amorphous SiO₂ surface bearing 4.1 OH groups per nm², reaction [CHO2]* + Mo(CO)6 → [CHO2]Mo(CO)5* + CO at a full inhibitor layer of HCOOH (bound by HCOOH + OH* → CHO2* + H2O; 4.1 per nm²), less one molecule per cell,, 1.45 nm² cell, gas at 10 Pa; transition-state theory on ωB97M-V//r²SCAN+rVV10 (remark: not checked against measurements; one patch of a glass that a learned potential made; the slab has a lower form; with estimated vibrations); Ea,des of the gaseous product at 250 °C (Arrhenius): 0.07 eV; log10 of the rate coefficient for desorption of the gaseous product in s⁻¹ at 250 °C: 12.9